Simulation summary

## Al3B5C (Amm2)
rSCAN results
calculated band gap: 0.00 eV

## GeBi2STe3, nanosheet
LDA results
remark: doubtful: the gap is so narrow that the bands may be crossed or inverted
calculated band gap: 0.08 eV